* Si(100)-(2×1)-H phase with all dimers doubly occupied as H–Si–Si–H, gain peak (mostly the rock of CH3 bonded to N; the lower in wavenumber of 2 such) in the infrared difference spectrum (after less before, reacting groups only, field normal to the surface, 20 cm-1 line width) of the step Si-H* + Hf(NEtMe)4 → Si-NEtMe* + HfH(NEtMe)3, cell area 1.2 nm²: r2SCAN+rVV10 (remark: the product may have lower forms) harmonic frequency ω 1139 cm⁻¹
* amorphous SiO2 surface model (OH coverage = 4.1 nm⁻²), band of the Si-O stretch of OH bonded to Si (mixed with the motion of the slab's own bonds; one mode per cell) at the reacting site before the step O-H* + O-SiCl3* → (O)2SiCl2* + HCl (earlier: SiCl4 binds at O-H and loses Cl as HCl), cell area 1.5 nm²: rev-vdW-DF2 (remark: such values missed their lab check in r2SCAN+rVV10; one small patch, and a learned potential made the glass) harmonic frequency ω 904 cm⁻¹